Calculated properties

BaMg2WN4 (I-42m) by derived from HSE06, and from the Bethe-Salpeter equation (on r2SCAN's bands, from G0W0's gap), with any spin-orbit correction → E_opt (lowest bright exciton, with any SOC correction) 3.44 eV
Ti(TeO3)2 (P21/c), gap: G0W0 by derived from HSE06, and from the Bethe-Salpeter equation (on r2SCAN's bands, from G0W0's gap), with any spin-orbit correction → E_opt (lowest bright exciton, with any SOC correction) 4.19 eV